HSE06 on r²SCAN geometries gives an In atom (bonded to 6 O; 3.74 Å from the defect) at an O vacancy with one H 3.6 Å away (charge -1; as H on metal; the missing O was bonded to 3 In; the metals nearest to the vacant site are Ga at 1.7 Å, In at 1.7 Å, In at 2.3 Å, In at 3.1 Å and In at 3.1 Å) in amorphous 3:1:1 indium-gallium-zinc oxide (remark: such values missed their lab check, which had only other elements; a learned potential made the glass; it may ionize in a larger cell; metals trap two of the electrons, and in HSE06 such forms are almost never as stable as charge +1) a QCC C_Q for In-115 of -225 MHz. r2SCAN gives interstitial H at the Σ3 (112)[1-10] symmetric tilt grain boundary in diamond-cubic Si (charge -1e, solute coverage 1/1.45 nm⁻²) (remark: not checked against measurements; no finite-size charge correction) a lowest segregation energy, referenced to an interstitial site in bulk Si (negative values favour segregation) of -0.75 eV. r²SCAN+rVV10 gives OH adsorption on the bare tetragonal-phase SrTiO<sub>3</sub>(001) slab, SrO termination (intact molecule, surface coverage 0.83 nm^-2) (remark: the real surface's reconstruction is left out) a shortest O-Sr bond length between adsorbate and surface of 2.52 angstrom and a largest-magnitude change in O-H bond length on adsorption (signed) of -0.012 angstrom. RPBE-D3(0) on r²SCAN+rVV10 geometries gives a single Cl atom on a freestanding 1H-WS<sub>2</sub> monolayer with one S vacancy in the top surface (landing geometry for approach from above) a total spin moment M<sub>s</sub> of 1 μ_B. r²SCAN+rVV10//rev-vdW-DF2 gives SiI<sub>2</sub>OCH(CH<sub>3</sub>)<sub>2</sub> on Si/Ti-terminated Ti<sub>5</sub>Si<sub>3</sub>(0001) (remark: the same calculation in rev-vdW-DF2 missed its lab check; run without spin, with rev-vdW-DF2's change with spin added; the program warned about an electronic state; some starts fell apart, so it may be short-lived) a formation energy with respect to gaseous CH<sub>4</sub>, H<sub>2</sub>O, SiH<sub>4</sub>, HI and H<sub>2</sub> of -3.51 eV. ωB97M-V/C-PCM//B3LYP-D4 predicts that the cleavage of the Sn–O bond in the tin-oxo resist model cluster Sn(CH<sub>3</sub>)(OH)<sub>2</sub>-OSn(OH)<sub>2</sub>CH<sub>3</sub> by aqueous H<sub>3</sub>PO<sub>4</sub> (3 additional explicit water molecules, 1 M etchant, pathway in which the metal first binds the incoming group) (remark: this method missed its lab check; no saddle was found, so a constrained structure stands in for it; includes the metal's uptake of water; the metal may hold too few waters; forms with a further bridge, which can be much lower, were left out) has a Gibbs energy of the Sn–O cleavage transition state (TS2) at 25 °C measured from the reactants at infinite separation of -33.5 kJ mol⁻¹. RPBE//r²SCAN+rVV10 gives the removal of one surface atom as AlF3(g) on initially bare AlN(10-10), after adsorbing 6.5 F per nm² (0.93 nm² cell) (remark: not checked against measurements; a rebuilt layer, which a real surface needn't reach; an upper bound) an E<sub>removal</sub> (easiest site found, any ligands from the surface) of 6.61 eV. r2SCAN predicts that a Cr-for-Al substitution (Cr<sub>Al</sub>) in aluminum arsenide (net magnetization 3 μB (q = 0), 4 μB (q = -1)) (remark: this method missed its lab check) has an E(0/-) - E<sub>VBM</sub> of 1.05 eV and an E<sub>CBM</sub> - E(0/-) of 0.76 eV. PBEsol ΔSCF on r²SCAN+rVV10 geometries predicts that a surface Al atom (bonded to 8 Al, and to O of the adsorbate; 0.2 Å above the adsorbate-free surface's top heavy atom) beside intact adsorbed HCOOH on clean (111) surface of aluminum (surface coverage 0.91 nm⁻²) (remark: its lab check passed, but had no case like this) has a BE(Al 2p3/2) relative to the Fermi edge with single-line experimental calibration of 73.11 eV and an Al 2p3/2 BE shift from the substrate signal of 0.46 eV. PBEsol predicts that the band of the rock of CH3 bonded to N (the lower in wavenumber of 2 such; 2 modes per cell) at the reacting site before the step N-Hf(NH2)(NEtMe)2* + NH3 → N-Hf(NH2)2(NEtMe)* + HNEtMe (earlier: Hf(NEtMe)4 binds at N-H and loses NEtMe as HNEtMe, then NH3 replaces the grafted group's NEtMe with NH2, releasing HNEtMe) on β-Si3N4(0001) with 6.0 NH2 and 6.0 NH per nm² (1.5 nm² cell) (remark: not checked against measurements) has an infrared band strength per cell for out-of-plane polarisation of 1.2 km/mol. harmonic transition-state theory on optB88-vdW//rev-vdW-DF2 gives the dissociation of adsorbed HCHO to adsorbed HCO and H on Mo(110) with 2.3 preadsorbed acetylacetonate ligands per nm² (1.75 nm² cell, acac: acetylacetonate) (remark: the same calculation in rev-vdW-DF2 missed its lab check on clean surfaces' barriers; the layer rearranges into a higher form than its reference, and a lower one may exist; the layer has a lower arrangement that the search missed) a log₁₀(k_−1/s⁻¹), reverse step, per site with θ = 1 for each reacting adsorbate, T = 300 °C of 7.0. B2GP-PLYP-D3(BJ)//ωB97X-D3(BJ) predicts that the gas-phase ion-pair formation e⁻ + LaEt2(NH2) → LaEt2⁺ + NH2⁻ + e⁻ (remark: not checked against measurements) has a thermodynamic threshold (T = 0 K) of 8.06 eV. HSE06 predicts that the B–P complex (B<sub>C</sub>–P<sub>Si</sub>) in 4H-silicon carbide (P6<sub>3</sub>mc, No. 186) (4H polytype, charge +1, spin 1/2, on the quasi-cubic site of C and the quasi-cubic site of Si, about C1 symmetry, nucleus: C with 4 Si at 1.89 to 1.91 Å, 3.07 Å from the atom with the most spin, mean of 2 alike) has a ¹³C hyperfine A-tensor eigenvalue closest to zero of 3.64 MHz, a ¹³C hyperfine tensor eigenvalue with the second-largest absolute value of 3.78 MHz, a largest-magnitude principal value of the ¹³C hyperfine tensor of 38.2 MHz and a core spin-polarisation contribution to the ¹³C Fermi contact term of -13.1 MHz. PBEsol predicts that a-W<sub>48</sub>N<sub>12</sub>O<sub>40</sub> (quenched from the melt) (remark: a learned potential made the glass) has a dens. of 12.2 g/cm³. PW6B95-D3(BJ)//ωB97X-D3(BJ) gives the initial complex formed between SiHCl<sub>3</sub> and GeH<sub>2</sub> in the gas phase en route to the insertion product GeH<sub>2</sub>ClSiHCl<sub>2</sub> (in the singlet electronic state) (remark: not checked against measurements) a ΔH_298 with respect to the isolated reactants of -31.4 kJ mol⁻¹. DD-PBE0 on r²SCAN geometries gives an Ca atom inserted into amorphous Ta<sub>3</sub>N<sub>5</sub> (net charge +2, mean of the cells) (remark: not checked against measurements; a learned potential made the glass; a lower path may be missing) a diffusion barrier for 10 Å of travel starting at the global-minimum site of 4.96 eV.